Computed values

LiSnBi3 (R-3m) | r2SCAN+rVV10 | bulk modulus: 35 GPa
Zr₂CoCuSn₂ (#115) | DFT-r2SCAN | bulk modulus: 125 GPa
W₃Si₄O₈S₆ (#189) | r2SCAN+rVV10 | bulk modulus: 66 GPa
Ge₄TeO₁₁ (#2) | DFT-r2SCAN | bulk modulus: 200 GPa